With r2SCAN meta-GGA, we obtain for a single absorbed water molecule in amorphous InGaZnO$_4$ (as H2O or 2 OH) (charge 0, as two hydroxyls, with O bonded to Ga at 1.83 Å, Zn at 1.92 Å, and O bonded to Ga at 1.91 Å, In at 2.11 Å) (remark: a learned potential made the glass) a highest harmonic vibrational frequency of the defect atoms (host fixed) of 3586 cm-1 and an average Bader effective charge of the O in question of -1.30 e.